TaTiW2 (P2/m), Bi substituting for W, 12.5% Bi | DFT-PBEsol | mean density of states in a window of roughly ±0.4 eV centred on EF: 0.916 states/eV per atom
GeFe2O4 (#141), Ga(Ge) defect, site fraction 1/4 | DFT (LDA) | mean density of states in a window of roughly ±0.4 eV centred on EF: 0.503 states/eV per atom | spin polarization near EF: -73.88 % | total spin magnetic moment of the cell: 33.01 μB | largest local spin magnetic moment μ_spin: 3.596 μB
HfZrSe2Te2 (#10), Va(Zr)× defect, simulation box of 24 atoms | PBE+D3(BJ) | mean density of states in a window of roughly ±0.4 eV centred on EF: 0.374 states/eV per atom
VTaNbC3 (vanadium tantalum niobium carbide) (#156) | DFT-r2SCAN | mean density of states in a window of roughly ±0.4 eV centred on EF: 0.420 states/eV per atom
Zr4Al2CN (P-3m1) | DFT-PBEsol | mean density of states in a window of roughly ±0.4 eV centred on EF: 0.376 states/eV per atom
Ta2NbN3 (tantalum niobium nitride) (#174), Ta(Nb)× defect, simulation box of 36 atoms | DFT-PBE | mean density of states in a window of roughly ±0.4 eV centred on EF: 0.119 states/eV per atom
WMoSi4 (Cmme) | PW91 | mean density of states in a window of roughly ±0.4 eV centred on EF: 0.128 states/eV per atom
SrLaCuO4 (strontium lanthanum copper oxide) (#107), N(O) defect (next to 1 Cu and 1 La), x_N = 12.5% | DFT-PBE | mean density of states in a window of roughly ±0.4 eV centred on EF: 0.354 states/eV per atom
TaTiSi2 (tantalum titanium silicide) (#65) | DFT-PBEsol | mean density of states in a window of roughly ±0.4 eV centred on EF: 0.540 states/eV per atom
Ti2CN (R-3m) | DFT (LDA) | mean density of states in a window of roughly ±0.4 eV centred on EF: 0.309 states/eV per atom
Sn3CSi12 (#156) | vdW-DF2 | mean density of states in a window of roughly ±0.4 eV centred on EF: 0.115 states/eV per atom
B2 LiHg | SCAN | mean density of states in a window of roughly ±0.4 eV centred on EF: 0.297 states/eV per atom
delta-MoN (P63mc), V substituting for Mo (site 2 of 2), 1 in 16 | DFT-r2SCAN | mean density of states in a window of roughly ±0.4 eV centred on EF: 0.394 states/eV per atom
hcp Co (P63/mmc), Pt substituting for Co, 6.25% Pt | DFT-PBEsol | mean density of states in a window of roughly ±0.4 eV centred on EF: 0.966 states/eV per atom | spin polarization near EF: -48.80 % | total spin magnetic moment of the cell: 24.27 μB | largest local spin magnetic moment μ_spin: 1.628 μB
rocksalt germanium carbide (#225), B(C) defect, site fraction 1/16 | GFN1-xTB (tight binding) | mean density of states in a window of roughly ±0.4 eV centred on EF: 0.391 states/eV per atom
Pt3SSe5 (#8), As(Se) defect (site 5 of 5), site fraction 1/15 | r2SCAN+D3(BJ) | mean density of states in a window of roughly ±0.4 eV centred on EF: 0.170 states/eV per atom
ZrHfCN (#160), Zr(Hf)× defect, simulation box of 28 atoms | DFT-PBEsol | mean density of states in a window of roughly ±0.4 eV centred on EF: 0.237 states/eV per atom
TaNb3C3 (R3m), V substituting for Ta, 1 in 4 | DFT-r2SCAN | mean density of states in a window of roughly ±0.4 eV centred on EF: 0.354 states/eV per atom
rock-salt InN (Fm-3m) | DFT-PBE | mean density of states in a window of roughly ±0.4 eV centred on EF: 0.025 states/eV per atom
intermetallic ZnIn2 (#140), Cd(Zn) defect, x_Cd = 25% | rSCAN | mean density of states in a window of roughly ±0.4 eV centred on EF: 0.372 states/eV per atom
NbGe2 (niobium digermanide) (#153), Nb(Ge)× defect, simulation box of 27 atoms | DFT-PBEsol (remark: doubtful: the average over energy may be far from the value at the Fermi level itself, and can even change the other way) | mean density of states in a window of roughly ±0.4 eV centred on EF: 0.399 states/eV per atom
IrRuNi2Cu4Al8 (#71) | WC | mean density of states in a window of roughly ±0.4 eV centred on EF: 0.366 states/eV per atom
Ti3MoN2 (Imm2), under -3% of biaxial strain in the (001) plane ({001} on the underlying tetragonal axes) | DFT (LDA) | mean density of states in a window of roughly ±0.4 eV centred on EF: 0.662 states/eV per atom
YTh3P7Cl (#6), intermediate pair configuration | DFT-r2SCAN | mean density of states in a window of roughly ±0.4 eV centred on EF: 0.125 states/eV per atom | pair interaction energy E_int (negative values indicate attraction): 0.363 eV